Calculated properties

Formula  Space group  Case  Functional  Remark  Result
F loss from Ta(NH)F₃* to give Ta(NH)F₂* and F* on the N-terminated (10-11) facet of epsilon-TaN  -  -  harmonic transition-state theory on rev-vdW-DF2  this method missed its lab check on barriers; an earlier saddle may be higher  log₁₀ of the forward rate constant kf (s⁻¹) at 200 °C 9.3; log₁₀ of the forward rate constant kf (s⁻¹) at 300 °C 10.0; log₁₀ of the forward rate constant kf (s⁻¹) at 400 °C 10.5; log10 of the reverse rate coefficient in s⁻¹ per surface site at 300 °C, for unit coverages of the reacting species 5.0
pseudomorphic Co on Pd(111)  -  -  r2SCAN+rVV10  this method missed its lab check on wetting; the slab's magnetism may be an artefact; the reference is hcp Co, though this method puts fcc lower  incremental formation energy per atom of layer 3 vs. unstrained bulk metal 0.23 eV
gaseous 2-C4F8⁻  -  doublet, anion of: (E)-octafluoro-2-butene  ωB97X-D3(BJ)  the ion is twisted about the double bond  lowest F Hirshfeld atomic charge -0.15 e; most positive Hirshfeld charge on a single F atom -0.10 e; lowest C Hirshfeld atomic charge -0.15 e; most positive Hirshfeld charge on a single C atom 0.16 e; lowest Hirshfeld spin population on a single F atom 0.01; highest Hirshfeld atomic spin density on any F atom 0.08
low-density a-InGaZnO₄ (ρ = 5.24 g/cm³)  -  11 O atoms (those within 4 Å of the defect) at an O vacancy holding one H (charge +1; as H on metal; the missing O was bonded to 1 In and 2 Zn; nearest metals Zn at 1.8 Å, In at 2.2 Å, Zn at 2.9 Å, Ga at 3.1 Å and Ga at 3.2 Å)  r2SCAN  not checked against measurements; a learned potential made the glass; without the cell's charged background, about 0.2 eV higher per unit of positive charge  average initial-state O 1s core-level binding energy shift relative to the same atoms in the defect-free structure 0.19 eV
OH-terminated amorphous HfO₂ (6.7 OH nm⁻²)  -  reaction [C5H13O2Si]* + Hf(MeCp)2Me(OMe) → Me* + [C5H13O2Si]Hf(MeCp)2(OMe)* (Hf(MeCp)2Me(OMe) = methoxo(methyl)bis(methylcyclopentadienyl)hafnium) at a full inhibitor layer of trimethoxy(propyl)silane (bound by Si(nPr)(OMe)3 + H* → SiC5H13O2* + CH4O; 2.5 per nm²), lateral cell area 1.19 nm², under 10 Pa of gas  transition-state theory on optB88-vdW//r2SCAN+rVV10  not checked against measurements; from a constrained structure, not a true saddle; one patch of a glass that a learned potential made; the final products' energy is unknown; with estimated vibrations  lg(r_net / s⁻¹) per site, competing pathways excluded, T = 150 °C -32.6; lg(r_net / s⁻¹) per site, competing pathways excluded, T = 250 °C -27.1; lg(r_net / s⁻¹) per site, competing pathways excluded, T = 350 °C -23.4
reaction Ir(hfac)(CO)2* + O* → Ir(CF3C(O)CC(CF3)O)(CO)2* + OH* on Ir(111)  -  hfac: hexafluoroacetylacetonate  RPBE//rev-vdW-DF2  -  reaction barrier referenced to the separately adsorbed reactants 1.62 eV
reaction Al(EtCp)(CH3)2* → Al(EtCp)(CH3)* + CH3* on Al-terminated RuAl(100)  -  -  optB88-vdW//rev-vdW-DF2  this method puts whole depositions too far uphill  ΔrE for separately adsorbed species 0.15 eV
orthorhombic HfRuSi  Ima2, no. 46  DFT-r2SCAN optimised structure, c0 < a0 < b0  LAK + Boltzmann transport with a constant mean free path  the same calculation in r2SCAN missed its lab check; so anisotropic that a polycrystal's value can lie far from the mean  ordinary low-field Hall coefficient RH for B ∥ a at 295 K (negative for electrons) 14.0 ×10⁻¹⁰ m³/C; ordinary Hall coefficient for B ∥ b and ωcτ ≪ 1 at 295 K (RH < 0 for electrons) 4.83 ×10⁻¹⁰ m³/C; normal Hall coefficient at 295 K in a weak magnetic field parallel to c (negative for n-type conduction) -3.25 ×10⁻¹⁰ m³/C; directionally averaged low-field Hall coefficient R0 at T = 295 K 5.20 ×10⁻¹⁰ m³/C
Au single atom + 2 V_S (adjacent, both top layer) in free-standing 1H-WS₂ monolayer  -  -  HSE06+rVV10 on r2SCAN+rVV10 geometries  not checked against measurements  crossing barrier from the upper face to the lower face, with the landed adatom as initial state 5.75 eV; out-of-plane diffusion barrier across the sheet from the bottom side, from the landing site 3.44 eV
bare TiN(100) surface  -  reaction Hf(NEtMe)4 → Hf(NEtMe)3* + NEtMe* (Hf(NEtMe)4 = tetrakis(ethylmethylamido)hafnium), lateral cell area 1.16 nm², under 10 Pa of gas  transition-state theory on optB88-vdW//r2SCAN+rVV10  r2SCAN+rVV10 missed its lab check on sticking probabilities; crowded by its periodic images; the product can fall back, so it assumes a further step that takes 1 s; with estimated vibrations  lg(r_net / s⁻¹) per site, competing pathways excluded, T = 150 °C -4.2; lg(r_net / s⁻¹) per site, competing pathways excluded, T = 250 °C -3.5; lg(r_net / s⁻¹) per site, competing pathways excluded, T = 350 °C -3.3; lg(r_net / s⁻¹) per site, competing pathways excluded, T = 450 °C -5.5
Pca2₁ HfO₂ with Al on 6.25% and Nb on 6.25% of the cation sites  -  zero external stress, single Hf₂₈Al₂Nb₂O₆₄ SQS cell, lowest-lying free (unconstrained) switching path found, 32-f.u. cell  LDA  not checked against measurements  ferroelectric switching barrier 40.3 meV per formula unit
hexagonal Hf₃Cu₄Si₂  P-62m, no. 189  r2SCAN lattice parameters and atomic positions  PBEsol + Boltzmann transport with a constant relaxation time  the same calculation in r2SCAN missed its lab check on Hall coefficients for a constant mean free path; the mean Hall coefficient's sign depends on the scattering that is assumed  ordinary low-field Hall coefficient RH for B ∥ a at 295 K (negative for electrons) -3.25 ×10⁻¹⁰ m³/C; normal Hall coefficient at 295 K in a weak magnetic field parallel to c (negative for n-type conduction) 4.06 ×10⁻¹⁰ m³/C; directionally averaged low-field Hall coefficient R0 at T = 295 K -0.813 ×10⁻¹⁰ m³/C
gaseous BiOCl⁺  -  doublet, cation of: chlorooxobismuth  ωB97X-D3(BJ)  -  ZPVE 0.074 eV
4H-SiC  P63mc  Ta on C's site, on the 2a site with 4 Si neighbours at a mean 1.89 Å  r2SCAN  this charge state isn't settled  r_min(Ta–C), charge state q = +3 2.11 angstrom; Ta displacement from the ideal lattice site, charge state +3 1.37 angstrom
atomic C adsorbed on Al-terminated θ-CuAl2(001) precovered with 10.9 O per nm²  -  surface cell area 1.46 nm²  rev-vdW-DF2  the surface itself rearranges; the layer rearranges into a higher form than its reference, and a lower one may exist; the layer has a lower arrangement that the search missed; may include a further rebuilding of the surface  adsorbate net charge from Bader charge analysis -2.49 e; ΔΦ_ads -0.11 eV; highest harmonic wavenumber of the adsorbate 788 cm⁻¹
reaction NiCp(NO)* → Ni(NO)* + (Cp)* on Ni/Si-terminated NiSi(111)  -  -  r2SCAN+rVV10//rev-vdW-DF2  this method puts whole depositions too far uphill  ΔrE for separately adsorbed species -0.52 eV